First-principles data

We ran r²SCAN on an O atom (neighbours Zn at 2.04 Å (which has 4 O), In at 2.07 Å (5 O), In at 2.11 Å (5 O), Zn at 2.15 Å (4 O); 3.03 Å from the defect) at interstitial H (charge -1; as H on metal; nearest metals Zn at 1.6 Å, Zn at 2.4 Å, In at 2.7 Å, In at 3.3 Å and In at 3.4 Å) in amorphous In-Zn oxide (In:Zn = 2:1) (remark: such values missed their lab check; a learned potential made the glass; usually not the lowest form at this charge) and found that its ¹⁷O C_Q is 3.02 MHz and its η (EFG) is 0.73.